Computed values

TPSS gives tetra-auricupride (AuCu) (under uniaxial strain of -0.8% in the [110] direction) a density of electronic states g(E) within roughly 0.2 eV on either side of the Fermi level of 0.297 states/eV per atom, a ΔE vs. the undeformed cell of 0.289 meV atom⁻¹ and a σ_uniaxial (tensile > 0) of -0.647 GPa.

WC predicts that MoIr2Co [Amm2, No. 38] has a theoretical bandgap energy of 0.00 eV.

r2SCAN predicts that Ge5Si4C [Imm2] (+3% biaxial strain in the (001) plane) has a density of electronic states g(E) within roughly 0.2 eV on either side of the Fermi level of 0.035 states/eV per atom, a ΔE vs. the undeformed cell of 17.77 meV atom⁻¹ and an average in-plane stress (tensile positive) of 4.829 GPa.

PBEsol+DMFT predicts that Fe2PtPdNi2 [P4/mmm, No. 123] has a maximum dynamically screened moment of a d shell in the paramagnetic state of 2.645 Bohr magnetons and a largest unscreened (instantaneous) d-shell local moment of 2.838 Bohr magnetons.

PBEsol gives Au2Ni2TeO6 [C2/m, No. 12] (at the lattice parameters of Ag2Ni2TeO6) a density of electronic states g(E) within roughly 0.4 eV on either side of the Fermi level of 0.306 states/eV per atom, a spin polarization near E_F of 37.63 % and a largest local spin magnetic moment μ_spin of 1.441 Bohr magnetons.

r2SCAN gives AgGe2Te3 [C2/c, No. 15] a density of electronic states g(E) within roughly 0.4 eV on either side of the Fermi level of 0.428 states/eV per atom and an energy relative to the Immm ordering of 6.587 meV atom⁻¹.

r2SCAN+SOC gives MnRhAgSn [F-43m, No. 216] a net magnetization of 1.06 μ_B/atom.

r2SCAN gives Ti3Ru2Ir [P4/mmm] a lattice parameter a of 3.091 Å, a lattice constant c of 9.170 Å, a crystallographic density D_x of 10.20 g cm⁻³ and an average nearest-neighbor distance of 2.656 Å.

rev-vdW-DF2 predicts that CoI3 [C2/m] (-1.6% uniaxial strain along [010]) (remark: doubtful) has a hole effective mass (harmonic mean over directions) of 1.363 m0.

HSE12 predicts that Sc4RhCo2Hg [R-3m, No. 166] (+2.4% biaxial strain parallel to (0001)) has a density of electronic states g(E) within roughly 0.2 eV on either side of the Fermi level of 0.297 states/eV per atom, a spin polarization near E_F of 17.85 % and a largest local spin magnetic moment μ_spin of 1.888 Bohr magnetons.

HISS gives BaCr2O5 [Pmmn] (+4.5% uniaxial strain along [001]) a theoretical lowest direct band-gap energy E_dir of 3.849 eV.

SevenNet-0 (machine-learned potential) gives Mg2Mn2S3Se [C2/m, No. 12] a shear modulus (VRH average) of 28.25 GPa, a Hill Young's modulus E_H of 74.20 GPa, a Poisson's ratio from the Hill-averaged bulk and shear moduli of 0.313, a polycrystalline longitudinal sound velocity of 5.222 km s⁻¹, a shear sound speed (polycrystalline) of 2.723 km s⁻¹ and a Debye temperature from elastic constants of 345.0 K.

v2-sregTM predicts that Hf3SiO [Cmcm] has a density of electronic states g(E) within roughly 0.2 eV on either side of the Fermi level of 0.287 states/eV per atom.

OFR2 gives Co2In [P63/mmc, No. 194] a density of electronic states g(E) within roughly 0.2 eV on either side of the Fermi level of 1.679 states/eV per atom, a spin polarization near E_F of -71.68 % and a largest local spin magnetic moment μ_spin of 1.704 Bohr magnetons.

rMS-RPBEl gives EuCu2Si2 [I4/mmm] (at 16 GPa) a net magnetization of 1.33 μ_B/atom.

r2SCAN+rVV10 gives Cs2AsGeH [P21/m, No. 11] (remark: doubtful) a hole effective mass (harmonic mean over directions) of 0.543 m0.